Simulation summary

amorphous InGaZnO4, O atom (bonded to 1 In, 1 Ga and 1 Zn; 2.74 Å from the defect) at interstitial H (charge -1; as a hydroxyl; nearest metals Ga at 2.4 Å, In at 2.6 Å, Ga at 2.7 Å, Zn at 2.8 Å and In at 3.3 Å)
functional: HSE06 on r2SCAN geometries
remark: such values missed their lab check; a learned potential made the glass; it may ionize in a larger cell; metals trap two of the electrons, and in HSE06 such forms are almost never as stable as charge +1
quadrupole coupling C_Q of ¹⁷O: 6.31 MHz

a-In–Ga–Zn–O with cation ratio In:Ga:Zn = 1:1:4, O atom (bonded to 4 Zn; 3.51 Å from the defect) at interstitial H (charge -1; as H on metal; nearest metals Zn at 1.7 Å, Zn at 1.7 Å, In at 2.8 Å, Ga at 3.0 Å and Zn at 3.4 Å)
functional: LAK on r2SCAN geometries
remark: such values missed their lab check; a learned potential made the glass; usually not the lowest form at this charge; the sign means little, as η is near 1
quadrupole coupling C_Q of ¹⁷O: 1.11 MHz

a-In–Ga–Zn–O with cation ratio In:Ga:Zn = 4:2:3, O atom (bonded to 2 In and 2 Zn at 1.96 to 2.21 Å), defect-free, melt-quenched sample 2
functional: LAK on r2SCAN geometries
remark: such values missed their lab check; a learned potential made the glass
quadrupole coupling C_Q of ¹⁷O: -2.78 MHz

a-In–Ga–Zn–O with cation ratio In:Ga:Zn = 2:2:1, O atom (bonded to 1 In and 2 Ga at 1.81 to 2.13 Å), defect-free, melt-quenched sample 6
functional: r2SCAN with semicore states
remark: such values missed their lab check; a learned potential made the glass
quadrupole coupling C_Q of ¹⁷O: 5.42 MHz

a-In–Ga–Zn–O with cation ratio In:Ga:Zn = 1:3:2, O atom (bonded to 2 Ga and 1 Zn; 3.01 Å from the defect) at an O vacancy (charge +2; the missing O was bonded to 1 Ga and 2 Zn; nearest metals Zn at 2.4 Å, Zn at 2.6 Å, Ga at 2.8 Å, Ga at 3.4 Å and Ga at 3.4 Å)
functional: r²SCAN
remark: such values missed their lab check; a learned potential made the glass
quadrupole coupling C_Q of ¹⁷O: 5.27 MHz
field-gradient asymmetry η: 0.31

a-In–Ga–Zn–O with cation ratio In:Ga:Zn = 3:1:2, O atom (bonded to 2 In and 2 Zn; 3.76 Å from the defect) at interstitial H (charge +1; as a hydroxyl; nearest metals In at 2.6 Å, In at 2.6 Å, In at 2.7 Å, In at 3.1 Å and In at 3.3 Å)
functional: LAK on r2SCAN geometries
remark: such values missed their lab check; a learned potential made the glass
quadrupole coupling C_Q of ¹⁷O: -2.84 MHz

a-In–Ga–Zn–O with cation ratio In:Ga:Zn = 1:2:1, O atom (bonded to 2 Ga and 1 Zn; 2.77 Å from the defect) at interstitial H (charge -1; as H on metal; nearest metals Zn at 1.7 Å, Ga at 1.9 Å, Ga at 2.5 Å, Ga at 2.8 Å and Zn at 3.1 Å)
functional: HSE06 on r2SCAN geometries
remark: such values missed their lab check; a learned potential made the glass; usually not the lowest form at this charge; includes a lasting rearrangement of the glass
quadrupole coupling C_Q of ¹⁷O: 5.37 MHz

amorphous In-Ga-Zn oxide (In:Ga:Zn = 1:3:6), O atom (bonded to 3 Zn at 1.83 to 1.96 Å), defect-free, quenched sample 1
functional: HSE06 on r2SCAN geometries
remark: such values missed their lab check; a learned potential made the glass
quadrupole coupling C_Q of ¹⁷O: 4.56 MHz

amorphous In-Ga-Zn oxide (In:Ga:Zn = 2:1:1), O atom (bonded to 1 In and 2 Zn at 1.92 to 2.08 Å), defect-free, quenched sample 2
functional: LAK on r2SCAN geometries
remark: such values missed their lab check; a learned potential made the glass
quadrupole coupling C_Q of ¹⁷O: 2.43 MHz